First-principles data

At the r2SCAN level, substitutional Ru on the Al site (RuAl) in monoclinic Al$_{7}$BN$_{8}$ (Cm) (an ordered alloy, on the 4b site with 4 N neighbours at a mean 1.90 Å) shows a closest ruthenium–nitrogen distance, charge state +3 of 1.80 Å, a distance of the Ru atom from the lattice site, charge +3 of 0.19 Å, a closest ruthenium–nitrogen distance, charge state +2 of 1.80 Å, a distance of the Ru atom from the lattice site, charge +2 of 0.22 Å, a closest ruthenium–nitrogen distance, charge state +1 of 1.92 Å and a distance of the Ru atom from the lattice site, charge +1 of 0.19 Å.